Computed values

DFT-HSE06 predicts that the (100) SnInMg2Sr surface (I4mm, #107) (slab thickness = 11.7 Å) (remark: doubtful: the k-mesh, or the interpolation on it, may be too coarse) has a vacuum work function of 3.58 eV.

DFT-r2SCAN predicts that the (110) surface of Au3Ag2 (P4/m) (13.5 Å film) has a vacuum work function of 4.52 eV.

DFT-HSE06 predicts that a (001) slab of TaHfSi (about 7 Å thick, orientation given in the ordered crystal's axes, with zirconium in place of the outermost hafnium) has a vacuum work function of 3.05 eV.

MS-B86bl predicts that the (11-20) PtMnGe surface (P-6m2, #187) (slab thickness = 6.4 Å) has a vacuum work function of 4.43 eV.

DFT (LDA) gives the (001) surface of Ca3Cu4Ga4 (I-43m) (11.1 Å film) a vacuum work function of 4.40 eV.

DFT-PBEsol gives the (100) AgCa5 surface (C2/m, #12) (slab thickness = 12.1 Å) a vacuum work function of 2.93 eV.

DFT-PBEsol predicts that the (100) surface of Sr2FeMoO6 (I4/m) (8.3 Å film) has a vacuum work function of 4.08 eV.

DFT-HSE06 gives the (100) Ni5Fe4 surface (I4/mmm, #139) (slab thickness = 15.0 Å) a vacuum work function of 4.18 eV.

r2SCAN+rVV10 gives a neutral missing Ca atom in a sheet of CaO4Cl2 (supercell of 28 atoms) a vacuum work function of 4.76 eV.

AM05 predicts that a neutral O vacancy (2-fold site) in a sheet of WMo2O8 (33-atom cell) (remark: doubtful) has a vacuum work function of 5.85 eV.

DFT-r2SCAN predicts that the (100) UBaTe4 surface (C2/m, #12) (slab thickness = 6.1 Å) (remark: doubtful) has a vacuum work function of 4.29 eV.

r2SCAN+SOC gives the (110) Al4GaPt surface (I41/amd, #141) (slab thickness = 6.3 Å) a vacuum work function of 4.66 eV.

vdW-DF-cx gives the (0001) surface of TaW2Mo2 (R-3m) (13.7 Å film) a vacuum work function of 3.75 eV.

DFT-HSE06 predicts that the (010) Ag2CoSc3 surface (Cmmm, #65) (slab thickness = 13.7 Å) has a vacuum work function of 3.35 eV.

DFT-HSE06 gives the (11-20) Y2Cu2GeSn surface (P3m1, #156) (slab thickness = 8.7 Å) a vacuum work function of 3.60 eV.

optB88-vdW predicts that a (001) slab of In6Ir4Ba (ca. 10 Å thick, in the ordered crystal's own setting) has a vacuum work function of 4.24 eV.

DFT-PBEsol predicts that the (0001) Al4Pt2Co surface (R-3m, #166) (slab thickness = 6.8 Å) has a vacuum work function of 4.43 eV.

DFT-r2SCAN gives the (100) surface of Hf3CoGa3 (C2/m) (9.3 Å film) a vacuum work function of 3.88 eV.

DFT-HSE06 predicts that the (11-20) AuPt2Fe surface (R-3m, #166) (slab thickness = 6.9 Å) has a vacuum work function of 4.75 eV.

DFT-PBEsol gives the (100) NiLa5Te2 surface (Pbam, #55) (slab thickness = 4.0 Å) a vacuum work function of 2.77 eV.

rVV10 predicts that the (10-10) Co3U2Si surface (P63/mmc, #194) (slab thickness = 4.4 Å) has a vacuum work function of 3.74 eV.

DFT-r2SCAN gives a (001) slab of MoSi2 (t ≈ 8 Å, outermost Si atoms replaced with As) a vacuum work function of 4.78 eV.

DFT (LDA) gives the (10-11) Al2CuAg2 surface (R-3m, #166) (slab thickness = 4.9 Å) a vacuum work function of 4.40 eV.

optB86b-vdW gives the (100) InPd2Y2 surface (P4/mbm, #127) (slab thickness = 3.8 Å) a vacuum work function of 3.41 eV.

DFT-HSE06 predicts that the (100) surface of HfPtNiZn (I-4m2) (9.9 Å film) has a vacuum work function of 4.30 eV.

EV93 gives the (10-10) GaZnIr surface (P-62m, #189) (slab thickness = 20.5 Å) a vacuum work function of 4.04 eV.

TM predicts that the (11-20) Nb2Zr2CN3 surface (R3m, #160) (slab thickness = 7.9 Å) has a vacuum work function of 3.31 eV.

WC gives the (110) AlIrTiMg surface (F-43m, #216) (slab thickness = 13.1 Å) a vacuum work function of 4.10 eV.

r2SCAN+rVV10 predicts that the (10-10) Pd2Co3Fe surface (P-3m1, #164) (slab thickness = 4.5 Å) has a vacuum work function of 4.74 eV.

BEEF-vdW gives the (110) surface of Y3CuZn2 (P4/mmm) (9.8 Å film) a vacuum work function of 3.53 eV.

DFT-HSE06 predicts that the (100) Nb2Se surface (C2/m, #12) (slab thickness = 13.9 Å) has a vacuum work function of 3.94 eV.

DFT-r2SCAN predicts that the (110) InAgAu2Y3Mg2 surface (Amm2, #38) (slab thickness = 7.7 Å) has a vacuum work function of 3.42 eV.